With r2SCAN, we obtain for Li3RuO4 (P2/c) a VB1–VB2 splitting in the spin channel of the VBM of 0.00 eV. Calculations on orthorhombic Mg₅Ni (Pmma) with r2SCAN yield an imaginary dielectric function ε_2 (interband only) at 3 eV of 5.7 and an imaginary dielectric function ε_2 (interband only) at 5 eV of 1.4. Calculations on C2H3K2O5P (P21/c) with r2SCAN+rVV10 yield a ΔE_f of -1.53 eV/atom. With r2SCAN, we obtain for orthorhombic Ti₄VIr₅ (Pmmm) a Ti 3d partial density of states at the Fermi level per eV per Ti atom of 0.82, a V 3d partial density of states at the Fermi level per eV per V atom of 0.62 and an Ir 5d partial density of states at the Fermi level per eV per Ir atom of 0.22. Calculations on monoclinic TiC₅H₅Cl₃ (P2₁/m) with r2SCAN+rVV10 shifted to the HSE06 gap yield a long-wavelength refractive index of 1.86, an ε_inf of 3.47, a n(589 nm) of 1.92, a long-wavelength birefringence of 0.016, a 589 nm birefringence of 0.022 and an Abbe's number of 18. With r2SCAN, we obtain for monoclinic Ti₄N₃ (C2/m) a C11 of 426 GPa, a C12 of 96.4 GPa, a C13 of 174 GPa, a C22 of 485 GPa, a C23 of 131 GPa and a C33 of 425 GPa. Calculations on tetragonal Ba₈As₅H (I4̄) with r2SCAN+rVV10 yield a 1s-projected electron count per H site in the occupied bands of 1.6 and a normalized first moment of the occupied H 1s projected density of states about the VBM of -2.72 eV. With r2SCAN+rVV10, we obtain for orthorhombic C₈H₉ClO₂ (Pnma) an electron effective mass m* of 4.50 m0.